We ran PBE on TaNbSe5 [Amm2] (at 1.5 GPa) and found that its electronic density of states near the Fermi level (within about 0.2 eV) is 0.586 states/eV per atom.